Calculated properties

Q: What does r2SCAN+D3(BJ) give for BSe (R-3m, No. 166) (remark: doubtful: the cell may not be fully relaxed)?
A: The average volume per atom is 16 Å³ per atom.